Formula & Space group & Theory & Result \\
\hline
C$_{8}$H$_{6}$O$_{4}$ & P$\bar{1}$ & r2SCAN+rVV10 shifted to the HSE06 gap & refractive index at 589 nm (at 27° from a) 1.52; refractive index at 589 nm (at 32° from b) 1.90; refractive index at 589 nm (at 38° from c) 2.19 \\
AlCuMg & Fmmm & r2SCAN & unscreened plasma energy of free electrons 6.73 eV; least unscreened plasma energy over polarisations 5.60 eV; lowest plasmon 14.05 eV; plasmonic quality −ε1/ε2 at 633 nm 0.50; sunlight absorbed by an opaque piece 25 %; daylight through a 10 nm film 15 % \\